Calculated properties

| formula | symmetry | system | theory | remark | result |
|---|---|---|---|---|---|
| Zr | P6_3/mmc | under (0001)[1-100] shear, all other stress components relaxed | RPBE | the same calculation in r2SCAN missed its lab check | ideal shear strength (first maximum of the true stress) 3.23 GPa |
| [WO4]2- + C6H6O3 = [WO3(C6H5O3)(OH)]2- (aqueous) | - | ligand, in any protonation state: maltolate | ωB97M-V/SMD//B3LYP-D4 with no outer waters | not checked against measurements, and ωB97M-V/SMD's mean absolute error on binding constants is 9.3 log units | decadic logarithm of K_eq at 25 °C -2.6; standard Gibbs free energy of reaction at 25 °C 14.7 kJ/mol |
| hydrogenated amorphous silicon carbonitride (a-SiCN:H, 21 at.% H, Si46N32C26H28 cell) | - | reaction Si-H + HCl → Si-Cl + H2 of one molecule with one Si-H bond, at one 1.49 Å bond picked for a low transition state and for a low product, with the attacked Si bonded to 1 H, 2 N and 1 C, and the leaving H to 1 Si | r2SCAN+rVV10 | this method missed its lab check on reaction energies; the glass is a bond-switching model; this glass's gap and easiest reactions may be those of defects | reaction Gibbs energy including by-product desorption to the gas phase at 25 °C and 1 bar of each gas -1.17 eV; reaction Gibbs energy including by-product desorption to the gas phase at 400 °C and 1 bar of each gas -1.09 eV; reaction Gibbs energy including by-product desorption to the gas phase at 900 °C and 1 bar of each gas -1.00 eV |
| extra Ir atom in phosphosilicate glass with one P to eight Si | - | defect charge +3, E_F at mid-gap, mean over cells (lowest-energy site in each) | DD-PBE0 on r2SCAN geometries | not checked against measurements; the glass is a bond-switching model | dissolution energy with respect to a free Ir atom 2.38 eV |
| reaction Al(CH3)3Cl* + ZrCl3* → Al(CH3)2Cl* + Zr(CH3)Cl3* on Al-terminated D023-ZrAl3(110) | - | - | harmonic transition-state theory on optB88-vdW//rev-vdW-DF2 | the same calculation in rev-vdW-DF2 missed its lab check on barriers; the path's real top is probably higher; only an estimate, as no saddle converged | common logarithm of the rate constant of the forward reaction in s⁻¹ per site, at 200 °C and unit coverages 11.0; common logarithm of the rate constant of the forward reaction in s⁻¹ per site, at 300 °C and unit coverages 11.3; common logarithm of the rate constant of the forward reaction in s⁻¹ per site, at 400 °C and unit coverages 11.4; lg(k_rev/s⁻¹) at 300 °C, site-normalised, unit coverages 4.0 |
| amorphous In-Ga-Zn oxide (In:Ga:Zn = 10:1:1) | - | O atom (bonded to 4 In at 2.13 to 2.31 Å), defect-free, quenched sample 6 | r²SCAN | such values missed their lab check; a learned potential made the glass | electric quadrupole coupling constant C_Q of the O-17 nucleus -1.75 MHz; EFG asymmetry parameter η 0.37 |
| intermediate in the aqueous cleavage of the Si-H bond of SiH(GeH3)(OH)-H (a cluster model of SiGe) by HF | - | 3 further explicit waters, etchant at 1 mol/L, associative path; at this point: adduct | ωB97M-V/SMD//B3LYP-D4 | - | Si–H(leaving group) Wiberg bond index 0.90; IAO charge on the central Si atom 0.95 e; leaving-hydrogen IAO charge -0.19 e; Wiberg bond order of the new Si–F bond 0.35 |
| amorphous ternary oxide containing indium and gallium in a mole ratio of 1 to 2 | - | H atom (neighbours Ga at 1.51 Å (which has 3 O); nearest O at 2.10 and 2.59 Å) at an O vacancy with one H 3.4 Å away (charge +1; as H on metal; the missing O was bonded to 1 In and 3 Ga; the metals nearest to the vacant site are Ga at 1.8 Å, Ga at 2.0 Å, Ga at 2.2 Å, In at 2.7 Å and Ga at 3.3 Å) | r²SCAN | such values missed their lab check, which had only other elements; a learned potential made the glass | NQCC C_Q for ²H 0.090 MHz; EFG asymmetry parameter η 0.04 |
| (0001) face of β-Si3N4 bearing 6.0 NH2 and 6.0 NH per 100 Å² | - | reaction N-Si(SiCl3)(NH2)2* + NH3 → N-Si(NH2)3* + SiHCl3 (co-reactant's ligand exchange; following N-H* + Si2Cl6 → N-Si(SiCl3)Cl2* + HCl and then N-Si(SiCl3)Cl2* + NH3 → N-Si(SiCl3)Cl(NH2)* + HCl and then N-Si(SiCl3)Cl(NH2)* + NH3 → N-Si(SiCl3)(NH2)2* + HCl; the grafted Si is bonded to one NH of the surface; SiCl3 = trichlorosilyl), computational cell spanning 1.50 nm^2 | HSE06-D3(BJ)//r2SCAN+rVV10 with a ωB97M-V cluster correction | not checked against measurements | E(pre-reaction complex) − E(surface) − E(gas-phase reactant) -0.40 eV; E_rxn (non-interacting reactants to non-interacting products) -0.37 eV; reaction energy from isolated reactants to adsorbed products (before desorption) -1.04 eV; desorption energy of the gas-phase product 0.68 eV |
| non-crystalline In–Ga–Zn oxide with [In]:[Ga]:[Zn] = 2:3:1 | - | Ga atom (bonded to 4 O at 1.81 to 1.87 Å) (the higher in coupling of 2 such), no defects, quench #4 | HSE06 on r2SCAN geometries | such values missed their lab check; a learned potential made the glass | C_Q(⁷¹Ga) 20.3 MHz |
| amorphous Ga2O3 | - | hydroxyl's O at interstitial H (charge +1) | r2SCAN with half a core hole | such values missed their lab check; a learned potential made the glass; some sites include a lasting rearrangement of the glass | site-averaged O K-edge XANES onset energy (31 sites, 0.25 Mb cross-section criterion, 1 eV broadening, energy scale aligned with the measured ZnO peak) 534.43 eV; O K-edge XANES onset energy (minimum across 31 sites, 0.25 Mb cross-section criterion, 1 eV broadening, energy scale aligned with the measured ZnO peak) 533.74 eV; onset energy E_onset of the O K absorption edge at 0.25 Mb (largest of 31 site values, 1 eV broadening, calibrated against the measured ZnO peak) 535.21 eV; site-to-site variation in the oxygen K-edge onset (1σ, 31 sites) 0.37 eV; onset energy E_onset of the O K absorption edge at 0.25 Mb (average of the 26 sites with a first coordination shell of 2 Ga, 1 eV broadening, calibrated against the measured ZnO peak) 534.42 eV; onset energy E_onset of the O K absorption edge at 0.25 Mb (average of the 5 sites with a first coordination shell of 3 Ga, 1 eV broadening, calibrated against the measured ZnO peak) 534.50 eV |
| a-Ta2O5 with 4.7 surface OH sites per nm² | - | etch step *Ta + *OH + HI(g) → *Ta-I + H2O(g) (HI turning OH into H2O), initial Ta coordination: O at 1.86, O at 1.90, O at 1.93, O at 1.97, O at 2.16, O at 2.17 Å, lateral cell area 1.27 nm² | HSE06-D3(BJ)//r2SCAN+rVV10 | one patch of a glass that a learned potential made; the saddle covers only a later part of the step; the surface is metastable, as it has a lower form | theoretical E_g of the thin slab at the TS, surface states included 3.52 eV |
| aqueous oxidation of the Si-Si bond of SiH2-SiH2 in the ring SiH2(SiH2)5 (a cluster model of amorphous silicon) by peracetic acid | - | etchant conc. 1 M, single-step oxidation, 3 added explicit H₂O | PBE0-D3(BJ)/SMD//B3LYP-D4 | this method missed its lab check | ΔG(separated reactants → reactant complex) at 25 °C 31.3 kJ/mol; Gibbs energy of the transition state relative to the separated reactants (2 Si-O bonds form, Si-Si breaks, O-O breaks and 4 H transfers, 25 °C) 104.5 kJ/mol; G_rel of the product complex (25 °C, reference: infinitely separated reactants) -433.3 kJ/mol |
| a free-standing (-111) film of 6 cation layers cut from monoclinic (P21/c) ZrO2 | - | bare, doped with 1 Ca for Zr and 1 O vacancy per 44 Å² cell, dopants in the outermost cation layer | PBEsol on r2SCAN+rVV10 geometries | the same calculation in r2SCAN+rVV10 missed its lab check | Ca segregation energy relative to the film center, negative when favorable -1.933 eV per Ca |
| MoP | P-6m2 | Ga dissolved, element-rich limits at μ_i = μ_i(pure element) or where a vacancy formation energy reaches zero, other compounds neglected | r²SCAN | this method missed its lab check | activation energy for P-vacancy-mediated diffusion at equilibrium under Mo-rich conditions, referenced to the most stable site 3.75 eV; activation energy for P-vacancy-mediated diffusion at equilibrium under P-rich conditions, referenced to the most stable site 5.16 eV |
| Ta | Im-3m | Rh dissolved | r²SCAN | this method missed its lab check | equilibrium interstitial diffusion activation energy Q, measured from its lowest-energy site 4.10 eV |